formula & symmetry & theory & heat of formation [eV/atom] \\
\hline
fergusonite YNbO4 & - & DFT (r2SCAN) & -3.46 \\
RhAl3 & P63/mmc, hexagonal & DFT (r2SCAN) & -0.69 \\
MoNi2P3 & P-3m1, trigonal & DFT (r2SCAN) & -0.55 \\
KTa3N5 & Cmcm, orthorhombic & DFT (PBE) & -0.81 \\
Ba2La5Cu12 & P6/mmm, hexagonal & DFT (r2SCAN) & -0.16 \\
CsBa2PtAg4 & R-3m, rhombohedral & DFT (r2SCAN) & -0.27 \\
Cs2MgH4 & I4/mmm & DFT (r2SCAN) & -0.33 \\
Hg2GeO4 & I41/a, tetragonal & r2SCAN+rVV10 & -1.01 \\
ErLuCl6 & C2, monoclinic & r2SCAN+rVV10 & -2.65 \\
LaAlN2 & I-42d, tetragonal & DFT (r2SCAN) & -1.43 \\
BiScGeTe4 & P21/m, monoclinic & r2SCAN+rVV10 & -0.59 \\
LiIrSe2 & P-3m1, trigonal & DFT (r2SCAN) & -0.76 \\
SnRu2Mo4Se8 & P-1, triclinic & r2SCAN+rVV10 & -0.52 \\
KSbO3 & R-3 & DFT (r2SCAN) & -1.78 \\
Zr4AuN2 & I4/mmm, tetragonal & DFT (r2SCAN) & -1.30 \\
Sr2PtH2 & P-3m1, trigonal & DFT (r2SCAN) & -0.64 \\